{"formula": "bare Ru(0001)", "case": "reaction SiMe2Cl2 → SiC2H6* + Cl* + Cl* (SiMe2Cl2 = dichlorodimethylsilane), 1.01 nm² cell, gas at 10 Pa", "xc": "transition-state theory on rev-vdW-DF2//r2SCAN+rVV10", "remark": "this method missed its lab check on sticking probabilities; with estimated vibrations", "log10(net TOF / s⁻¹) at 150 °C, without competing reactions": 1.8, "log10(net TOF / s⁻¹) at 250 °C, without competing reactions": 1.5, "log10(net TOF / s⁻¹) at 350 °C, without competing reactions": 1.3, "log10(net TOF / s⁻¹) at 450 °C, without competing reactions": 1.1}
{"formula": "amorphous Al2O3 film surface with an areal OH density of 7.2/nm²", "case": "reaction [C4H10O3P]* + Mo(PhEt)2 → [C4H10O3P]Mo(PhEt)* + PhEt (Mo(PhEt)2 = bis(ethylbenzene)molybdenum) at a full inhibitor layer of butylphosphonic acid (bound by BuPO3H2 + OH* → PC4H10O3* + H2O; 5.4 per nm²), less one molecule per cell,, 1.11 nm² periodic slab, gas held at 10 Pa", "xc": "transition-state theory on HSE06-D3(BJ)//r2SCAN+rVV10", "remark": "not checked against measurements; crowded by its periodic images; from a constrained structure, not a true saddle; one patch of a glass that a learned potential made; the products lie above the transition state; the reference layer relaxed to a lower form; the separated products may be too high; the slab has a lower form; with estimated vibrations", "log10(net TOF / s⁻¹) at 150 °C, without competing reactions": -23.4, "log10(net TOF / s⁻¹) at 250 °C, without competing reactions": -19.1, "log10(net TOF / s⁻¹) at 350 °C, without competing reactions": -16.3}
{"formula": "bare TiN(100)", "case": "reaction RuO4 → RuO3* + O* at a full inhibitor layer of HCOOH (bound by HCOOH → CHO2* + ½ H2; 5.6 per nm²), less one molecule per cell,, 1.78 nm² cell, gas at 10 Pa", "xc": "transition-state theory on rev-vdW-DF2//r2SCAN+rVV10", "remark": "not checked against measurements; the product can fall back, so it assumes a further step that takes 1 s; with estimated vibrations", "log10(net TOF / s⁻¹) at 150 °C, without competing reactions": -5.1, "log10(net TOF / s⁻¹) at 250 °C, without competing reactions": -4.0, "log10(net TOF / s⁻¹) at 350 °C, without competing reactions": -3.2}
{"formula": "clean W(110)", "case": "reaction PhSH → SPh* + H* (by S-H scission; PhSH = benzenethiol), 1.13 nm² periodic slab, gas held at 10 Pa", "xc": "transition-state theory on optB88-vdW//r2SCAN+rVV10", "remark": "r2SCAN+rVV10 missed its lab check on sticking probabilities; an upper limit; no saddle was found", "log10(net TOF / s⁻¹) at 150 °C, without competing reactions": 4.4, "log10(net TOF / s⁻¹) at 250 °C, without competing reactions": 4.3, "log10(net TOF / s⁻¹) at 350 °C, without competing reactions": 4.3, "log10(net TOF / s⁻¹) at 450 °C, without competing reactions": 4.3}
{"formula": "amorphous Si2N2O substrate exposing 1.7 NH2, 3.4 OH and 3.4 NH sites per square nanometer", "case": "reaction N-H* + BCl3 → N-BCl2* + HCl, 1.18 nm² periodic slab, gas held at 10 Pa", "xc": "transition-state theory on HSE06-D3(BJ)//r2SCAN+rVV10", "remark": "r2SCAN+rVV10 missed its lab check on sticking probabilities; includes a surface proton's move; its edge-sharing tetrahedra may be unusually reactive; one patch of a glass that a learned potential made; the adsorbed by-product has given its proton to another atom; the slab has a lower form; with estimated vibrations", "log10(net TOF / s⁻¹) at 150 °C, without competing reactions": 4.1, "log10(net TOF / s⁻¹) at 250 °C, without competing reactions": 4.3, "log10(net TOF / s⁻¹) at 350 °C, without competing reactions": 4.3, "log10(net TOF / s⁻¹) at 450 °C, without competing reactions": 4.2}
{"formula": "amorphous SiO2 film surface with an areal OH density of 4.1/nm²", "case": "reaction OH* + ethanedithiol → C2H5S2* + H2O (ethanedithiol = 1,2-ethanedithiol), 1.45 nm² periodic slab, gas held at 10 Pa", "xc": "transition-state theory on r2SCAN+rVV10", "remark": "this method missed its lab check on sticking probabilities; one patch of a glass that a learned potential made; the slab has a lower form", "log10(net TOF / s⁻¹) at 150 °C, without competing reactions": -11.3, "log10(net TOF / s⁻¹) at 250 °C, without competing reactions": -9.6, "log10(net TOF / s⁻¹) at 350 °C, without competing reactions": -8.4, "log10(net TOF / s⁻¹) at 450 °C, without competing reactions": -7.5}
{"formula": "clean Co(0001)", "case": "reaction [C6H17N2Si]* + Hf(NMe2)4 → NMe2* + [C6H17N2Si]Hf(NMe2)3* (Hf(NMe2)4 = tetrakis(dimethylamido)hafnium) at a full inhibitor layer of bis(dimethylamino)dimethylsilane (bound by SiMe2(NMe2)2 → SiC6H17N2* + ½ H2; 0.7 per nm²), 1.47 nm² periodic slab, gas held at 10 Pa", "xc": "transition-state theory on rev-vdW-DF2//r2SCAN+rVV10", "remark": "not checked against measurements; from a constrained structure, not a true saddle; the final products' energy is unknown; with estimated vibrations", "log10(net TOF / s⁻¹) at 150 °C, without competing reactions": -19.7, "log10(net TOF / s⁻¹) at 250 °C, without competing reactions": -16.9, "log10(net TOF / s⁻¹) at 350 °C, without competing reactions": -15.0}
{"formula": "amorphous HfO2 film surface with an areal OH density of 6.7/nm²", "case": "reaction HfCp(NMe2)3 → HfCp(NMe2)3* (between the inhibitors; HfCp(NMe2)3 = (cyclopentadienyl)tris(dimethylamido)hafnium) at a full inhibitor layer of 1,3-dimethylimidazol-2-ylidene (bound by IMe + H* → C5H9N2*; 0.8 per nm²), 1.19 nm² periodic slab, gas held at 10 Pa", "xc": "transition-state theory on HSE06-D3(BJ)//r2SCAN+rVV10", "remark": "not checked against measurements; from a constrained structure, not a true saddle; one patch of a glass that a learned potential made; the product can fall back, so it assumes a further step that takes 1 s; the top may be a constrained point on the way into the layer; with estimated vibrations", "log10(net TOF / s⁻¹) at 150 °C, without competing reactions": 1.7, "log10(net TOF / s⁻¹) at 250 °C, without competing reactions": -2.5, "log10(net TOF / s⁻¹) at 350 °C, without competing reactions": -5.3}
{"formula": "Cu2O(100) with a bridging OH density of 5.6 nm⁻², as a model of the native oxide on Cu", "case": "reaction C4H10O3P* + H2O → BuPO3H2 + OH* at a full inhibitor layer of butylphosphonic acid (bound by BuPO3H2 + OH* → PC4H10O3* + H2O; 5.6 per nm²), 1.43 nm² periodic slab, gas held at 10 Pa", "xc": "transition-state theory on rev-vdW-DF2//r2SCAN+rVV10", "remark": "r2SCAN+rVV10 missed its lab check on layers' densities and losses; a higher saddle may lie on the way", "log10(net TOF / s⁻¹) at 150 °C, without competing reactions": -14.2, "log10(net TOF / s⁻¹) at 250 °C, without competing reactions": -11.3, "log10(net TOF / s⁻¹) at 350 °C, without competing reactions": -9.4, "log10(net TOF / s⁻¹) at 450 °C, without competing reactions": -7.9}
{"formula": "Si(100)-(2×1):H with one H per dimer atom", "case": "reaction Si-H* + hexyne → Si-(hexyne·H)* (hexyne = 3-hexyne), 1.18 nm² periodic slab, gas held at 10 Pa", "xc": "transition-state theory on r2SCAN+rVV10", "remark": "this method missed its lab check on sticking probabilities; a higher saddle may lie on the way; an unconfirmed saddle", "log10(net TOF / s⁻¹) at 150 °C, without competing reactions": -10.7, "log10(net TOF / s⁻¹) at 250 °C, without competing reactions": -8.8, "log10(net TOF / s⁻¹) at 350 °C, without competing reactions": -7.5, "log10(net TOF / s⁻¹) at 450 °C, without competing reactions": -6.5}
{"formula": "clean Cu(111)", "case": "reaction [C4H9O3P]H* + Hf(NMe2)4 → [C4H9O3P]Hf(NMe2)3* + HNMe2 (Hf(NMe2)4 = tetrakis(dimethylamido)hafnium) at a full inhibitor layer of butylphosphonic acid (bound by BuPO3H2 → PC4H10O3* + ½ H2; 5.4 per nm²), less one molecule per cell,, 1.48 nm² periodic slab, gas held at 10 Pa", "xc": "transition-state theory on r2SCAN+rVV10", "remark": "not checked against measurements; the reference layer relaxed to a lower form; with estimated vibrations", "log10(net TOF / s⁻¹) at 150 °C, without competing reactions": -13.3, "log10(net TOF / s⁻¹) at 250 °C, without competing reactions": -11.8, "log10(net TOF / s⁻¹) at 350 °C, without competing reactions": -10.7}
{"formula": "amorphous Si3N4 with 4.3 F and 4.3 NH per nm²", "case": "reaction N-H* + HfCl4 → N-HfCl3* + HCl, 1.16 nm² cell, gas at 10 Pa", "xc": "transition-state theory on ωB97M-V//r2SCAN+rVV10", "remark": "r2SCAN+rVV10 missed its lab check on sticking probabilities; its edge-sharing tetrahedra may be unusually reactive; one patch of a glass that a learned potential made; the slab has a lower form; with estimated vibrations", "log10(net TOF / s⁻¹) at 150 °C, without competing reactions": -2.6, "log10(net TOF / s⁻¹) at 250 °C, without competing reactions": -2.1, "log10(net TOF / s⁻¹) at 350 °C, without competing reactions": -1.7, "log10(net TOF / s⁻¹) at 450 °C, without competing reactions": -1.4}
{"formula": "amorphous MoO3 surface bearing 4.1 OH groups per square nanometer, a model of the native oxide on Mo metal", "case": "reaction O-[C6H11]* + HfCl4 → O-HfCl3* + [C6H11]Cl at a full inhibitor layer of 3-hexyne (bound by hexyne + H* → C6H11*; 2.7 per nm²), less one molecule per cell,, 1.46 nm² periodic slab, gas held at 10 Pa", "xc": "transition-state theory on optB88-vdW//r2SCAN+rVV10", "remark": "not checked against measurements; a structure isn't fully relaxed; from a constrained structure, not a true saddle; one patch of a glass that a learned potential made; with estimated vibrations", "log10(net TOF / s⁻¹) at 150 °C, without competing reactions": -10.3, "log10(net TOF / s⁻¹) at 250 °C, without competing reactions": -8.4, "log10(net TOF / s⁻¹) at 350 °C, without competing reactions": -7.1}
{"formula": "amorphous Ta2O5 film surface with an areal OH density of 4.7/nm²", "case": "reaction O-H* + RuCpEt(CO)2 → O-Ru(C5H5)(CO)2* + C2H6 (RuCpEt(CO)2 = dicarbonyl(cyclopentadienyl)(ethyl)ruthenium), 1.27 nm² periodic slab, gas held at 10 Pa", "xc": "transition-state theory on optB88-vdW//r2SCAN+rVV10", "remark": "r2SCAN+rVV10 missed its lab check on sticking probabilities; one patch of a glass that a learned potential made; the slab has a lower form", "log10(net TOF / s⁻¹) at 150 °C, without competing reactions": 0.6, "log10(net TOF / s⁻¹) at 250 °C, without competing reactions": 0.4, "log10(net TOF / s⁻¹) at 350 °C, without competing reactions": 0.1, "log10(net TOF / s⁻¹) at 450 °C, without competing reactions": -0.2}
{"formula": "clean Mo(110)", "case": "reaction [C6H5N]H* + ZnEt2 → [C6H5N]ZnEt* + C2H6 (ZnEt2 = diethylzinc) at a full inhibitor layer of aniline (bound by aniline → C6H6N* + ½ H2; 2.6 per nm²), 1.54 nm² periodic slab, gas held at 10 Pa", "xc": "transition-state theory on optB88-vdW//r2SCAN+rVV10", "remark": "not checked against measurements; its electronic state is in doubt; with estimated vibrations", "log10(net TOF / s⁻¹) at 150 °C, without competing reactions": -9.5, "log10(net TOF / s⁻¹) at 250 °C, without competing reactions": -7.6, "log10(net TOF / s⁻¹) at 350 °C, without competing reactions": -6.4}
{"formula": "bare TiSi2 (C54) (001)", "case": "reaction MoO2Cl2 → MoO2Cl* + Cl* at a full inhibitor layer of pyridine (bound by pyridine → C5H4N* + H*; 3.8 per nm²), less one molecule per cell,, 1.57 nm² periodic slab, gas held at 10 Pa", "xc": "transition-state theory on rev-vdW-DF2//r2SCAN+rVV10", "remark": "not checked against measurements; from a constrained structure, not a true saddle; other bonds change too; the slab has a lower form; with estimated vibrations", "log10(net TOF / s⁻¹) at 250 °C, without competing reactions": 4.2, "log10(net TOF / s⁻¹) at 400 °C, without competing reactions": 4.2, "log10(net TOF / s⁻¹) at 550 °C, without competing reactions": 4.1}